DFT results

r2SCAN run on orthorhombic Co₅Ni₃ intermetallic (Cmmm) finished: net magnetization = 1.41 μ_B/atom
HSE06 run on Sc5GeSe5 (C2/m) (remark: doubtful: it includes the strain energy of another functional's geometry) finished: heat of formation = -1.77 eV/atom
TPSS run on tetragonal Mg₄RhGa intermetallic (I4/mcm), Pb_{Ga} defect, 1 out of 4 (remark: doubtful: it includes the strain energy of another functional's geometry) finished: energy of substitution = 0.74 eV
r2SCAN run on tetragonal Zr₃Mn₂Au intermetallic (P4/mmm) finished: average volume per atom = 17.4 Å3/atom
r2SCAN+rVV10 run on tetragonal Cs₂GeI₄ (I4/mmm), Ge_{I}⁰ defect (next to 2 Ge), 35-atom supercell finished: cell spin magnetic moment = 1 Bohr magnetons, highest spin moment of any atom = 0.371 Bohr magnetons
PBEsol run on orthorhombic barium copper oxide Ba₂CuO₃ (Immm), Y_{Ba} defect, with 10% yttrium finished: N(E) within ~0.4 eV of EF = 0.179 states/eV per atom
PBEsol run on Sr2TiAlO6 (Fm-3m), Y substituting for Sr, 1 in 8 finished: N(E) within ~0.4 eV of EF = 0.392 states/eV per atom
r2SCAN run on rhombohedral bismuth iron aluminum oxide Bi₂FeAlO₆ (R3̄), Al_{Fe}⁰ defect, 40-atom supercell, referenced to the pure elements (remark: not the ground state) finished: formation energy = -4.19 eV
PBEsol run on tetragonal MoRuAl intermetallic (I4mm), (110) surface, 8.3 Å thick finished: N(E) within ~0.2 eV of EF = 0.594 states/eV per atom
HSE06 run on cubic ZrCu₂Ga intermetallic (Fm3̄m), (110) surface, 8.7 Å thick finished: N(E) within ~0.2 eV of EF = 0.300 states/eV per atom
r2SCAN run on tetragonal Ti₂CoAl intermetallic (I4/mmm), Al_{Co}⁰ defect, 32-atom supercell (remark: doubtful) finished: average outward breathing displacement of the defect's nearest neighbours = 0.095 Å, max. displacement of host atoms = 0.121 Å
HSE06 run on IrNi5 (Amm2), (010) surface, 3.8 Å film finished: calculated band gap = 0.00 eV
OFR2 run on L12 trinickel silicide, Ir_{Ni} defect, 1 out of 24 finished: N(E) within ~0.4 eV of EF = 0.670 states/eV per atom
HSE06 run on orthorhombic Bi₂InSbTe₆ (Imm2) finished: calculated band gap = 0.00 eV
HISS+SOC run on tetragonal BeTl₂SiTe₄(100) slab (I4̄2m), 4.2 Å thick finished: calculated band gap = 0.73 eV
HSE06@PBE run on orthorhombic indium aluminum antimonide In₂AlSb₃(010) slab (Imm2), 13.6 Å thick finished: IP = 4.85 eV
PBEsol run on L12 titanium trialuminide, Ga_{Al} defect, 1 out of 48 finished: energy of substitution = -0.04 eV
r2SCAN run on rhombohedral MoSiC₂ (R3m), V_{Si}⁰ defect, 28-atom supercell finished: average outward breathing displacement of the defect's nearest neighbours = 0.299 Å, max. displacement of host atoms = 0.324 Å
PBEsol run on tetragonal FePt₃Ni₁₂ intermetallic (I4/mmm), V_{Pt}⁰ defect (site 1 of 2), 32-atom supercell, referenced to the pure elements finished: formation energy = 2.26 eV
LDA run on triclinic Mo₂NiAl₉ intermetallic (P1), Mo_{Al}⁰ defect (site 5 of 5), 36-atom supercell finished: N(E) within ~0.4 eV of EF = 0.486 states/eV per atom
optPBE-vdW run on tetragonal Ag₂CuAl intermetallic (P4mm), Sn_{Al} defect, 1 out of 8 (remark: doubtful: it includes the strain energy of another functional's geometry) finished: energy of substitution = 0.97 eV
HSE06 run on trigonal ordered AlAs₀.₂₅Sb₀.₇₅ (P3m1), Sb_{As}⁰ defect, 72-atom supercell, referenced to the pure elements (remark: doubtful: it includes the strain energy of another functional's geometry) finished: formation energy = 0.43 eV
r2SCAN run on HfNbPt14 (Cmmm) finished: mean interatomic distance between niobium and its 12 nearest neighbouring atoms = 2.778 Å
r2SCAN run on cubic cadmium(II) oxide(110) slab (Pm3̄n), 8.8 Å thick finished: EA = 4.73 eV